compound; case; theory; remark; result
gaseous BBr3(py); name: tribromo(pyridine)boron; CCSD(T)//ωB97X-D3(BJ); not checked against measurements; "VIE 9.25 eV; adiabatic ionization potential 8.81 eV; vertical electron affinity (VEA) 1.03 eV; EA (adiabatic) 1.49 eV; E(neutral) − E(anion) at the anion's equilibrium geometry 1.68 eV"
substitutional Ru on Al sites at the Σ3 (111)[1-10] STGB in CsCl-structured NiAl; 3.52 solute atoms per nm²; r2SCAN meta-GGA; -; "smallest distance between an ruthenium atom and any nickel atom 2.61 Å; smallest distance between an ruthenium atom and any aluminum atom 2.81 Å; q_Bader(Ru solute) -0.60 e; GB expansion along the plane normal, referenced to the clean GB -0.05 Å"
dissociative electron attachment to gas-phase TeH(NiPr2) yielding H⁻ and Te(NiPr2); -; ωB97M-V//ωB97X-D3(BJ); not checked against measurements; Eth (thermochemical, 0 K) 1.68 eV
MoP adsorbed on Mo/N-terminated β-Mo2N(001); -; optB88-vdW//rev-vdW-DF2; the same calculation in rev-vdW-DF2 missed its lab check; reaction energy of formation from solid molybdenum, gaseous PH3 and gaseous H2 -0.51 eV
Si(100)-(2×1) surface with all dimers doubly occupied by Cl (one per dimer atom); one impact of a neutral 75 eV Ar atom, incident along the normal, aimed at a point 0.1 Å from the highest atom, which is Cl, on a line that passes 0.10 Å from Cl 1.9 Å above the top and 0.67 Å from Si at the top, slab at 0 K, depths below the host's highest atom, negative above it; r2SCAN molecular dynamics; one trajectory, not a mean; "projectile kinetic energy Ek at time 37.2 fs 0.83 eV; projectile kinetic energy Ek at time 69.6 fs 0.67 eV; projectile kinetic energy Ek at time 152.2 fs 0.36 eV; projectile kinetic energy Ek at time 236.2 fs 0.30 eV; projectile kinetic energy Ek at time 278.2 fs 0.32 eV; projectile kinetic energy Ek at time 362.2 fs 0.44 eV"
GaN; substitutional Fe on the Ga site complexed with the Ga vacancy (Fe_Ga–V_Ga), net spin 6 μB at charge -2 and 5 μB at charge -3, in a metastable form at charge -3; HISS + one-dimensional multiphonon theory with HSE06 coupling; "the spin is unsure; such values missed their lab check badly, and real capture can be far faster"; direct NMP electron capture cross section, 300 K, charge state -2 3.5e-21 cm²
Ir atom dissolved interstitially in amorphous Ta3N5; Fermi level at mid-gap; r2SCAN meta-GGA; "not checked against measurements; a learned potential made the glass"; most stable charge state 3 e
BP (F-43m) with 3.12% of the P atoms replaced by Ge (1.3×10²¹ cm⁻³); periodic array of neutral dopants, at the undoped r2SCAN lattice, no spin-orbit coupling; HSE06 on r2SCAN geometries; not checked against measurements; "free-hole-to-acceptor ratio p/NA 1; calculated undoped host band gap 1.963 eV"